At the DFT (r2SCAN) level, O-site N in amorphous Ga-Zn mixed oxide ([Ga]:[Zn] = 2:1) (charge 0, with N bonded to Ga at 1.89 Å, Ga at 1.90 Å, Zn at 1.98 Å) (remark: a learned potential made the glass) shows a QTAIM charge of that N atom of -1.17 e.

At the DFT (r2SCAN) level, O-site N in amorphous Ga-Zn mixed oxide ([Ga]:[Zn] = 1:2) (charge 0, with N bonded to Ga at 1.94 Å, Ga at 1.96 Å, Zn at 2.02 Å, Zn at 2.19 Å) (remark: a learned potential made the glass) shows a QTAIM charge of that N atom of -1.26 e.